- Pt6CuSb [#123]: r2SCAN states at the Fermi level 0.77 per eV per atom
- CaFeN3 [#51]: r2SCAN states at the Fermi level 0.20 per eV per atom